First-principles data

SevenNet-l3i5 (machine-learned potential) gives TlAsF4 in C2, #5 a mean atomic volume of 21.0 Å^3/atom.